* Co2 Sc1 Sn1 [P4/mmm, No. 123]: PBEsol+DMFT (remark: doubtful: the result may owe much to the strain of another method's geometry) quasiparticle mass enhancement 1/Z 1.679
* Pd3CuZn [Cmcm], (001) surface, 8.1 Å film: PBEsol+DMFT (remark: doubtful: differences from other cells or methods may come from unequal k-meshes, smearings or other settings) quasiparticle mass enhancement 1/Z 1.007